Computed values

TaSi2C3 (Cmc21); WC (remark: doubtful: it includes the strain energy of another functional's geometry); E_form 0.02 eV atom⁻¹
Rb2InBiBr6 (rubidium indium bismuth bromide) (R3, #146); r2SCAN; E_form -1.42 eV atom⁻¹
MgZn2Al2 (I4/mmm); TM (remark: doubtful: it includes the strain energy of another functional's geometry); E_form 0.04 eV atom⁻¹
SnCaTeO6 (P312, #149); HSE06; E_form -1.79 eV atom⁻¹
SrCuBiS3 (strontium copper bismuth sulfide) (P21/m, #11); HSE06 (remark: doubtful: it includes the strain energy of another functional's geometry); E_form -0.99 eV atom⁻¹
Pt-Ni-Zn compound Pt6NiZn2 (Fmmm, #69); PET-OMat-S (machine-learned potential); E_form -0.29 eV atom⁻¹
Nb-V-Cu compound Nb3VCu8 (C2/m, #12); BEEF-vdW; E_form 0.14 eV atom⁻¹
L12 Ir3Ta (Pm-3m, #221); LDA (remark: doubtful: it includes the strain energy of another functional's geometry); E_form -0.70 eV atom⁻¹
YInV2O8 (yttrium indium vanadium oxide) (I-4m2, #119); PBEsol; E_form -2.55 eV atom⁻¹
Ti3CN2 (P4/nmm, #129); PBEsol; E_form -1.61 eV atom⁻¹
BaRhPdSb2 (P4/nmm); optB86b-vdW (remark: doubtful: it includes the strain energy of another functional's geometry); E_form -0.77 eV atom⁻¹
MgZrO3 (magnesium zirconium oxide) (I4/mcm, #140); LDA (remark: doubtful: it includes the strain energy of another functional's geometry); E_form -3.18 eV atom⁻¹
Zr2TiGe2 (zirconium titanium germanide) (P4/mbm, #127); WC (remark: doubtful: it includes the strain energy of another functional's geometry); E_form -0.84 eV atom⁻¹
Ru-Co-Ni compound Ru2Co3Ni2 (R3m, #160); PET-OMat-S (machine-learned potential); E_form 0.15 eV atom⁻¹
CsBeF3 (cesium beryllium fluoride) (P212121, #19); SevenNet-0 (machine-learned potential); E_form -3.14 eV atom⁻¹
LiNaPb2Br6 (lithium sodium lead bromide) (R3, #146); PBEsol; E_form -1.29 eV atom⁻¹
Hf2NbSnS8 (P2/m); r2SCAN+D3(BJ); E_form -1.36 eV atom⁻¹
TiCrP8 (titanium chromium phosphide) (C2, #5); MS0 (remark: doubtful); E_form -0.35 eV atom⁻¹
BaAg3Sb2 (barium silver antimonide) (C2/m, #12); r2SCAN+SOC (remark: doubtful: it includes the strain energy of another functional's geometry); E_form -0.46 eV atom⁻¹
Pd-Au-In compound Pd4Au3In2 (C2/m, #12); SOGGA; E_form -0.37 eV atom⁻¹
BaMgBiF (barium magnesium bismuth fluoride) (P4/nmm, #129); PET-MAD-S 1.6 (machine-learned potential); E_form -2.13 eV atom⁻¹
Nb-Ir-Ga compound NbIr5Ga4 (P4/mmm, #123); r2SCAN+D3(BJ)+SOC (remark: doubtful: it includes the strain energy of another functional's geometry); E_form -0.50 eV atom⁻¹
Ca4PBr5 (C2/m); LDA (remark: doubtful: it includes the strain energy of another functional's geometry); E_form -2.12 eV atom⁻¹
CsRb3Mg4P4 (cesium rubidium magnesium phosphide) (I4mm, #107); TPSS (remark: doubtful: it includes the strain energy of another functional's geometry); E_form -0.69 eV atom⁻¹